| formula | symmetry | system | theory | result |
|---|---|---|---|---|
| Li2CdTe2 | P21/m, monoclinic | at 1.5 GPa | r²SCAN+rVV10 | theoretical bandgap energy 1.13 eV |
| C8H12N4 | P-1, triclinic | at 1 GPa | HSE06+D3(BJ) | frequency of the lowest Γ-point optical mode (negative values denote imaginary frequencies) 81.99 cm⁻¹ |
| C6H15N3O7 | P21 | at 1.5 GPa | r²SCAN+D3(BJ) | theoretical minimum direct band gap 4.276 eV |
| Sc4SeTe2 | R-3m | +1% biaxial strain in the (11-20) plane | PET-OMat-S (machine-learned potential) | volume per atom 24.9 Å3/atom |